Calculated properties

compound; symmetry; system; theory; remark; result
amorphous In-Ga-Zn oxide (In:Ga:Zn = 2:3:1); -; "Zn atom (bonded to 4 O; 2.79 Å from the defect) at an O vacancy (charge +2; the missing O was bonded to 1 In and 2 Ga; nearest metals Ga at 2.3 Å, Ga at 2.4 Å, In at 2.6 Å, Zn at 2.8 Å and Ga at 3.1 Å)"; r2SCAN meta-GGA; "such values missed their lab check; a learned potential made the glass; includes a lasting rearrangement of the glass"; "electric quadrupole interaction constant C_Q(⁶⁷Zn) 17.7 MHz; EFG asymmetry parameter η 0.66"
amorphous ternary oxide containing gallium and zinc in a mole ratio of 1 to 1; -; "Ga atom (with a share of the trapped electrons; neighbours O at 1.87, 1.92 and 1.94 Å; nearest metal Ga at 2.46 Å; 4.96 Å from the defect) at interstitial H (charge -1; as a hydroxyl; nearest metals Zn at 2.4 Å, Zn at 2.5 Å, Ga at 2.6 Å, Ga at 2.8 Å and Zn at 3.0 Å)"; r²SCAN ΔSCF; "not checked against measurements; a learned potential made the glass; metals trap two of the electrons; includes a lasting rearrangement of the glass; without the cell's charged background, about 0.2 eV higher per unit of positive charge"; Ga 2p BE shift vs. mean Ga BE of the defect-free film -0.50 eV
monoclinic HfO2; P21/c; N on O's site next to Y on Hf's site, charge +3, spin 1/2, on the O site with 3 Hf at a mean 2.08 Å, about C1 symmetry, nucleus: O with 1 N at 1.34 Å, 2 Hf at 2.20 to 2.49 Å and 1 Y at 2.30 Å, 1.34 Å from the atom with the most spin; r²SCAN on HSE06 geometries; -; "¹⁷O nuclear quadrupole coupling e²Qq/h -11.7 MHz; site spin magnetisation (Voronoi-cell integration) 0.161 electrons"
uncoated RuO2(110) substrate; -; ordered monolayer of the amine C18H39N (R-NH2 → RNH2*, R = octadecyl), surface density 5.1 molecules per nm², 2 in each cell; r²SCAN+rVV10 on rev-vdW-DF2 geometries; "not checked against measurements; r2SCAN+rVV10's magnetism here may be an artefact; without spin, though the layer may be magnetic"; reaction energy per molecule relative to the uncoated surface and gas-phase molecules (negative = favorable) -2.84 eV
6-atom Sb nucleus on a Pt(111) substrate; -; unreacted adsorbed state; RPBE; "the same calculation in r2SCAN+rVV10 missed its lab check; a larger cell may hold a lower, longer shape"; heaped or upright form energy, taken relative to the flat-lying form 3.67 eV
amorphous ternary oxide containing gallium and zinc in a mole ratio of 2 to 1; -; "O atom (bonded to 2 Ga and 1 Zn; 3.77 Å from the defect) at an O vacancy holding one H (charge -1; as H on metal; the missing O was bonded to 2 Ga and 1 Zn; nearest metals Ga at 1.6 Å, Zn at 1.8 Å, Ga at 3.1 Å, Zn at 3.4 Å and Ga at 3.5 Å)"; LAK on r²SCAN geometries; "such values missed their lab check; a learned potential made the glass; metals trap two of the electrons"; ¹⁷O quadrupole coupling constant (C_Q) 4.87 MHz
one Nb atom on a perfect, vacancy-free 1T-HfSe2 ML sheet (freestanding); -; -; RPBE on r²SCAN+rVV10 geometries; "not checked against measurements; may not be converged"; penetration barrier through the sheet from the landing site 1.75 eV
zircon (ZrSiO4); -; defect pair of a La-on-Zr substitution and a H interstitial, charge 0, C1 symmetry, atom: the defect's H, with 1 O as neighbours; r2SCAN meta-GGA; -; "H···O distance to the nearest acceptor that the O–H bond points toward 1.89 angstrom; O···O separation in the O–H···O contact with the nearest acceptor that the bond faces 2.87 angstrom; donor–hydrogen–acceptor angle for O–H and the nearest acceptor it faces (O) 168 °"
monoclinic zirconium(IV) oxide; -; defect pair of a Nb-on-Zr substitution and a Si-on-Zr substitution, charge -1, spin 1, about C1 symmetry, nucleus: Si with 4 O at 1.65 to 1.69 Å, part of the defect, 3.6 Å from the atom with the most spin; DD-PBE0 on HSE06 geometries; -; site spin magnetisation (Voronoi-cell integration) 0.008 electrons
reaction Al(N(CH3)3)* → Al* + N(CH3)3* on Al-terminated D023-ZrAl3(110); -; -; rev-vdW-DF2; this method missed its lab check; activation barrier relative to the adsorbed reactant 0.40 eV
Zn substituting for Si near the a-SiO2/a-InGaZnO4 interface; -; 5.7 Å from interface 2 in a-SiO2, coordinated by 4 O; HSE06 hybrid DFT; "one site in one model; a metastable level; involves a charge at which the stack's own anions bond to each other; this method missed its lab check"; "(0/-1) charge transition level above the a-InGaZnO4 VBM 2.05 eV; (0/-1) charge transition level below the CBM of amorphous InGaZnO4 0.57 eV; (0/-1) charge transition level above the a-SiO2 VBM 2.84 eV; (0/-1) charge transition level below the CBM of amorphous SiO2 4.64 eV"
the aqueous cleavage of the In-N bond of In(OH)2(H2O)-NHIn(OH)2(H2O) (a cluster model of InN) by H2O2 (keeping its O-O bond); -; 3 further explicit waters, etchant at 1 mol/L, a path on which the metal first binds the new group; ωB97M-V/SMD//B3LYP-D4; "this method missed its lab check; the metal has fewer neighbors than in many solids, so may react far more easily than its film; the metal may hold too few waters; ωB97M-V's barriers on metals are below measured ones; forms with a further bridge, which can be much lower, were left out"; "gas-phase electronic energy term in the Gibbs free energy barrier ΔG‡ at 25 °C 41.9 kJ/mol; continuum solvation contribution to the Gibbs energy of activation at 25 °C 15.4 kJ/mol; ZPE correction to the activation free energy at 25 °C 0.3 kJ/mol; thermal enthalpy contribution to the Gibbs free energy of activation at 25 °C -2.4 kJ/mol; contribution of the entropy of activation to ΔG‡ at 25 °C (−TΔS‡) 4.5 kJ/mol"
the gas-phase protolysis Ir(acac)3 + HI → Ir(acac)2I + Hacac; -; Hacac: acetylacetone (enol), acac: acetylacetonate; transition-state theory with Eckart tunneling on ωB97M-V//ωB97X-D3(BJ); this method missed its lab check on rates; "base-10 logarithm of the limiting high-pressure rate constant k_∞ in cm³ molecule⁻¹ s⁻¹ at 100 °C -26.3; base-10 logarithm of the limiting high-pressure rate constant k_∞ in cm³ molecule⁻¹ s⁻¹ at 200 °C -23.5; base-10 logarithm of the limiting high-pressure rate constant k_∞ in cm³ molecule⁻¹ s⁻¹ at 300 °C -21.7; base-10 logarithm of the limiting high-pressure rate constant k_∞ in cm³ molecule⁻¹ s⁻¹ at 400 °C -20.4"
MoP; P-6m2; interstitial Cl, most stable site, Cl next to 3 Mo and 6 P, Cl taken from HCl with release of H2; r2SCAN meta-GGA; not checked against measurements; "heat of solution without zero-point correction 7.39 eV; ZPE-corrected solution energy 7.42 eV"
HCOOH* → HCOO* + H* on Cp-precovered Ru(0001) (1.9 Cp/nm²); -; lateral cell area: 1.59 nm²; harmonic transition-state theory on RPBE//rev-vdW-DF2; any barrier to entering the layer is left out; log10 of the reactive sticking coefficient at 300 °C, neglecting site blocking by the layer -4.7
β-phase ZrF4(100) with a single added ZrF4 unit; -; reaction Zr(THF)* + 4 F* → ZrF4(THF)(g) at the added Zr atom (originally bonded to 6 F), A = 1.54 nm² per surface cell; ωB97M-V//r²SCAN+rVV10; not checked against measurements; ΔE_des of the etch product 2.55 eV
diamond cubic elemental silicon; -; defect pair of a substitutional Au impurity and a substitutional Sb impurity, charge +1, spin 1/2, about Cs symmetry, nucleus: Si with 3 Si at 2.31 to 2.40 Å and 1 Au at 2.41 Å, 4.02 Å from the atom with the most spin, mean of 2 alike; PBEsol on HSE06 geometries; "the ground state is unsure; the isotropic part lacks core polarization"; "isotropic hyperfine interaction with the ²⁹Si nucleus -9.85 MHz; axial spin-dipolar term b of the ²⁹Si A-tensor (A∥ = a_iso + 2b) -5.23 MHz"
HfZrO4; Pc; La on Zr's site next to a vacancy of O, polar orthorhombic phase, Hf and Zr in alternate (001) planes, charge +1, on the O site with 2 Zr at 2.04 to 2.16 Å and 1 Hf at 2.13 Å; r2SCAN meta-GGA; "such values missed their lab check, which had only other elements; the frozen core may make Hf's shifts 10 to 20% too large"; "Hf 4f initial-state CLS (binding-energy scale, perfect-crystal reference) of one atom at a distance of 3.0 Å from the defect centre 0.18 eV; Hf 4f initial-state CLS (binding-energy scale, perfect-crystal reference) of one atom at a distance of 5.3 Å from the defect centre 0.37 eV"
wolfram (W); Pm-3n, #223; one helium atom captured by a single vacancy, the lowest of the inequivalent W sites, vacancies in equilibrium, under 1 bar of He, if no compound forms; RPBE on rescaled r²SCAN geometries; not checked against measurements; "base-10 logarithm of the solid solubility of helium at 100 °C in atoms per matrix atom -79.5; base-10 logarithm of the solid solubility of helium at 400 °C in atoms per matrix atom -46.8; base-10 logarithm of the solid solubility of helium at 800 °C in atoms per matrix atom -31.6"
diffusion of the interstitial F along the Σ9 (221)[1-10] symmetric tilt grain boundary in CsCl-type NiAl; -; -; r2SCAN meta-GGA; not checked against measurements; point-defect segregation energy from bulk NiAl (negative if exothermic) -2.26 eV
uncoated RuAl(110) substrate; -; ordered monolayer of the carboxylic acid C12H22O2 (R-COOH → RCOO* + ½ H2, R = undec-10-enyl), surface density 3.19 molecules per nm², 2 in each cell; rev-vdW-DF2; "this kind of calculation missed its lab check; r2SCAN+rVV10's magnetism here may be an artefact; such tilts were far too large"; average inclination of the tails to the substrate normal 56.5 °
single-layer Al2O3 with an α-In2Se3-type structure; -; relaxed from a polar seed structure with metal-anion tetrahedra below and octahedra above; r2SCAN meta-GGA; "not checked against measurements; another form is lower than the polar one"; absolute VBM position (referenced to the vacuum above) -9.052 eV
diffusion of the interstitial H along the coincidence interface of Al3Sc(111) with Ru(0001); -; near-coincidence match 3:13, rotated through 16.1°, Ru layer strained in plane by 2.7% and 2.7%; DFT (PBEsol); "the same calculation in r2SCAN missed its lab check; an idealized interface"; "diffusion barrier along [10-1] 0.43 eV; diffusion barrier along [-12-1] 0.43 eV; minimum migration barrier over directions, relative to the bulk value 0.23 eV; migration barrier in the easiest direction minus the bulk's, plus the segregation energy -0.42 eV"
aqueous-phase reaction between Si(OH)2(CH3)2 and H2O forming CH4 and Si(OH)3(CH3); -; solutes in molecular (undissociated) form, 1 M in pure water, implicit solvation only; PBE0-D3(BJ)/SMD//B3LYP-D4; checked against only a few measurements; Gibbs free energy change for the reaction at 25 °C -99.2 kJ/mol